First-principles data

With r2SCAN+rVV10, we obtain for perovskite SrZrO3 with 1 Y_Zr and 1 Nb_Zr substitutions in 8 formula units (lowest-energy arrangement identified, zero stress, space group P-1) (remark: not checked against measurements) a mean bond length of Y of 2.214 Å, a shortest bond of Y of 2.194 Å, an effective coordination number of Y of 6, a largest displacement of Y from its ideal site of 0.00 Å and a largest displacement of O from its ideal site of 0.55 Å.

With r2SCAN+rVV10, we obtain for TiO2:Y,P (α-PbO2 type, 1 Y_Ti + 1 P_Ti per 16 f.u.) (relaxed to zero stress, lowest-energy configuration sampled, SG P1) (remark: not checked against measurements; the α-PbO2-type cell is partly reconstructed; the α-PbO2-type cell's phonons weren't tested) a mean bond length of Y of 2.248 Å, an effective coordination number of Y of 6.1, a mean bond length of Ti of 1.931 Å, an effective coordination number of Ti of 5.3, a mean bond length of P of 1.556 Å and an effective coordination number of P of 4.